HSE06 hybrid DFT run on TiHfPb2O6 (space group Cm, no. 8), neutral O vacancy (V_O) (site 2 of 4), 30-atom cell finished: calculated gap between filled and empty levels = 1.637 eV
r2SCAN meta-GGA run on Pt2SrSi (space group P6_222, no. 180), (11-20) surface plane, 4.1 Å film finished: surface energy = 1.24 J/m2
DFT (PBEsol) run on NiSbO2 (space group C2221), neutral Ni-on-Sb antisite, 32-atom cell finished: density of states within about 0.4 eV of the Fermi level = 0.320 states/eV per atom, spin polarisation near the Fermi level = -39.38 %, net spin moment of the cell = 11.03 μB, largest spin moment on one atom = 1.269 μB
EAM (force field) run on Fe3Co3Ni2 (space group R-3m) finished: bulk modulus = 154 GPa